First-principles data

We ran GGA-PBEsol on Ru substituting for Al at the coincidence interface of Al3Sc(111) with N-terminated wurtzite AlN(000-1) (1.16 nm² of interface per solute atom, surface cell ratio 4:13, relative rotation 13.9°, residual AlN strain 3.2% / 3.2%) (remark: not checked against measurements; an idealized interface, with no sites tried inside the AlN; the solute relaxes over 1 Å off that site) and found that its segregation energy from a substitutional site in bulk Al3Sc (negative if bound) (most stable site) is -0.61 eV.